formula; space group; system; functional; remark; result
4H-silicon carbide; -; H interstitial defect paired with a Si antisite on the C site, k-type C site, M = 0 μB (q = +1), M = 1 μB (q = 0), metastable structure at q = 0; HISS + one-dimensional multiphonon theory with HSE06 coupling; "one charge is never the lowest (negative U); other routes probably dominate; such values missed their lab check badly, and real capture can be far faster"; direct multiphonon-emission cross section for valence-band hole capture at 300 K, q = 0 1.1e-21 cm²
baddeleyite-type hafnium oxide; -; La substitutional on Hf paired with a C substitutional on O, O site, CN = 3 (Hf), d_avg = 2.08 Å, M = 1 μB (q = +2), 2 μB (q = +1), metastable at q = +2; HSE06 + one-dimensional multiphonon theory; "it has rearranged away from the named sites; one charge is never the lowest (negative U); other routes probably dominate; such values missed their lab check badly, and real capture can be far faster"; "direct nonradiative multiphonon electron capture cross section at T = 300 K, initial charge state +2 2e-19 cm²; direct nonradiative multiphonon electron capture cross section at T = 150 K, initial charge state +2 1.4e-20 cm²; direct nonradiative multiphonon electron capture cross section at T = 450 K, initial charge state +2 2.2e-18 cm²; direct multiphonon electron capture coefficient at 300 K for the defect in charge state +2 1.8e-12 cm³/s; thermal activation energy of σn near 300 K, electron capture at q = +2 0.14 eV"
hexagonal La2O3; P-3m1; Sn on La's site, net spin 0 μB at charge -1 and 1 μB at charge -2, in a metastable form at charge -1; HSE06 + one-dimensional multiphonon theory; "one charge is never the lowest (negative U); one vibration describes it poorly; from an extrapolated curve; such values missed their lab check badly, and real capture can be far faster"; "direct nonradiative multiphonon electron capture cross section at T = 300 K, initial charge state -1 5.3e-20 cm²; direct nonradiative multiphonon electron capture cross section at T = 450 K, initial charge state -1 3.1e-18 cm²; direct multiphonon electron capture coefficient at 300 K for the defect in charge state -1 6e-13 cm³/s; thermal activation energy of σn near 300 K, electron capture at q = -1 0.31 eV"
diamond cubic silicon; -; native Si interstitial paired with a substitutional Ge dopant, N↑ − N↓ equivalent to 1 μB at q = +1 and 0 μB at q = 0, higher-lying local minimum at q = +1; HSE06 + one-dimensional multiphonon theory; "it has rearranged away from the named sites; one charge is never the lowest (negative U); from an extrapolated curve; such values missed their lab check badly, and real capture can be far faster"; "direct multiphonon-emission cross section for valence-band hole capture at 300 K, q = 0 4.1e-14 cm²; direct multiphonon-emission cross section for valence-band hole capture at 150 K, q = 0 6.5e-14 cm²; direct multiphonon-emission cross section for valence-band hole capture at 450 K, q = 0 3e-14 cm²; nonradiative hole capture coefficient at 300 K, direct multiphonon emission, for a centre initially in charge state 0 6.4e-07 cm³/s; activation energy of the hole capture cross section near 300 K for charge state 0 -0.02 eV"